Formula & Space group & Functional & Formation energy per atom [eV atom⁻¹] \\
\hline
Sc2O2Se & P21/m & HSE06 hybrid DFT & -3.14 \\